{"formula": "alpha-Al2O3", "case": "(La_Al–C_Al) defect complex, C1 geometry, q = 0", "xc": "HSE06 at r2SCAN's lattice", "average distance between the defect C atom and 2 neighboring O atoms [Å]": 1.332}